- GaN, Pt_Ga, Q = +2, S = 1/2, point group ~Cs: HSE06 net spin on all the Ga atoms 0.03 electrons, net spin on all the N atoms 0.56 electrons, net spin on all the Pt atoms 0.41 electrons
- BiSbTe3 (space group P2/m), Ti on Sb's site, an ordered alloy, with the pure elements as reservoirs: rev-vdW-DF2 with HSE06 band edges (remark: an unsure finite-size correction; not checked against measurements) formation energy with Fermi level in mid gap -1.08 eV, most stable charge with Fermi level in mid gap 1 e
- amorphous oxide with a metal composition of In:Ga:Zn = 1:3:2, O atom (bonded to 1 In, 1 Ga and 2 Zn; 2.87 Å from the defect) at interstitial H (charge +1; as a hydroxyl; nearest metals Ga at 2.4 Å, Zn at 2.6 Å, In at 3.0 Å, Ga at 3.1 Å and Zn at 3.3 Å): LAK on r2SCAN geometries (remark: such values missed their lab check; a learned potential made the glass) quadrupole coupling C_Q of ¹⁷O 1.55 MHz
- amorphous Ga-Zn oxide (Ga:Zn = 5:1), O atom (bonded to 2 Ga and 1 Zn; 3.27 Å from the defect) at interstitial H (charge +1; as a hydroxyl; nearest metals Ga at 2.4 Å, Ga at 2.5 Å, Ga at 2.5 Å, Zn at 3.0 Å and Ga at 3.1 Å): HSE06 on r2SCAN geometries (remark: such values missed their lab check; a learned potential made the glass) quadrupole coupling C_Q of ¹⁷O -4.72 MHz